Calculated properties

the reaction HCO* → CH* + O* on Ru(10-15)
functional: rev-vdW-DF2
remark: not checked against measurements
reaction energy with each species adsorbed separately: -1.02 eV